- monoclinic In₃GaSe₃S (space group Cm): SevenNet-l3i5+D3(BJ) (machine-learned potential) (remark: without LO-TO splitting) top optical phonon 267 cm⁻¹
- Pb3SnSeTe3 (space group P4/mmm): SevenNet-0 (machine-learned potential) (remark: without LO-TO splitting) top optical phonon 112 cm⁻¹
- orthorhombic TiTaSiGe (space group Pmmn): MACE-MPA-0 (machine-learned potential) (remark: without LO-TO splitting) top optical phonon 372 cm⁻¹
- CoPtGeSi (space group Pmc21): MACE-MPA-0 (machine-learned potential) (remark: without LO-TO splitting) top optical phonon 362 cm⁻¹
- trigonal calcium indium aluminum arsenide CaInAl₂As (space group P3m1): PET-OMat-S (machine-learned potential) (remark: without LO-TO splitting) top optical phonon 242 cm⁻¹
- rhombohedral Zn₅S₂Se₂Te (space group R3m): MACE-MPA-0 (machine-learned potential) (remark: without LO-TO splitting) top optical phonon 293 cm⁻¹
- hexagonal Sn₂CGe (space group P6₃mc): PBEsol (remark: without LO-TO splitting) top optical phonon 534 cm⁻¹
- rhombohedral BiSbSe₃ (space group R3m): PBE+D3(BJ) (remark: without LO-TO splitting) top optical phonon 194 cm⁻¹
- TaWMo3 (space group Cm): PET-OMat-S (machine-learned potential) (remark: without LO-TO splitting) top optical phonon 239 cm⁻¹
- monoclinic Ni₂GeSi (space group P2₁/m): PBE (remark: without LO-TO splitting) top optical phonon 372 cm⁻¹
- MoSiC2 (space group P63mc): PBEsol (remark: without LO-TO splitting) top optical phonon 779 cm⁻¹
- orthorhombic chromium tantalum oxide CrTaO₄ (space group Cmmm): PET-OMat-S (machine-learned potential) (remark: without LO-TO splitting) top optical phonon 791 cm⁻¹
- tetragonal Mn-Co-Ni compound Mn₂CoNi (space group P4/mmm): PBEsol (remark: without LO-TO splitting) top optical phonon 298 cm⁻¹
- monoclinic scandium gallium nitride Sc₃Ga₂N₅ (space group C2/m): PBEsol (remark: without LO-TO splitting) top optical phonon 606 cm⁻¹
- monoclinic Fe-Co-Ni compound Fe₂Co₄Ni (space group C2/m): PET-OMat-S (machine-learned potential) (remark: without LO-TO splitting) top optical phonon 271 cm⁻¹
- tetragonal Mg-Ag compound Mg₂Ag (space group I4/mmm): PBEsol (remark: without LO-TO splitting) top optical phonon 266 cm⁻¹